Calculated properties

Crystal	Space group	Case	Method	Remark	Magnetization M [μB/atom]
RuCoCu	-	(10-10) film, about 9 Å thick, with Pd for the outermost Cu	HSE06	-	1.12
gadolinium aluminate perovskite	-	-	r2SCAN	-	1.40
Pt₄NiRh₃Ag	No. 42	-	HSE06	-	0.79
CrCaO₃	No. 62	-	vdW-DF-C09	not the ground state	0.40
ZrTiCrN₃	No. 107	(110) slab, 4.3 Å thick film	r2SCAN+rVV10	-	0.48
VMgN₂	No. 166	(112̄0) slab, 7.2 Å thick film	HSE06	-	0.14
Rb2OsCl4Br2	I4/mmm	-	HSE06	-	0.22
Ni₄MnGe	No. 12	(100) slab, 15.0 Å thick film	r2SCAN	-	0.85